With HSE06, we obtain for a V_O–2H cluster near the Al2O3/4H-SiC(0001) heterointerface (0.8 Å into a-Al2O3 from interface 1, Al2O3/4H-SiC(0001) (Si face)) (remark: one site in one model; a lower structure may be missing; not checked against measurements) a binding energy (positive if bound) relative to 2 separate atoms of interstitial H 4.6 Å into the amorphous Al2O3 (Fermi level at the VBM of 4H-SiC) of 0.75 eV.